First-principles data

Within r2SCAN+U, NiSnSbO6 in C2/c is found to have a sizes of spin moments (with spin-orbit coupling, Ni) of 1.75 μB.
MoNiPt2 in I4/mmm, no. 139 was studied in r2SCAN, where its sizes of spin moments (with spin-orbit coupling, Mo) equals 0.28 μB and its net spin moment (with spin-orbit coupling) equals 0.32 μB per formula unit.
CeO6SbV in P-31c, no. 163 was studied in r2SCAN+U, where its sizes of spin moments (with spin-orbit coupling, Ce) equals 0.27 μB, its sizes of spin moments (with spin-orbit coupling, V) equals 1.39 μB and its net spin moment (with spin-orbit coupling) equals 1.99 μB per formula unit.
Within r2SCAN, AsHfTi2 in Cmcm, no. 63 is found to have a sizes of spin moments (with spin-orbit coupling, Ti) of 0.15 μB.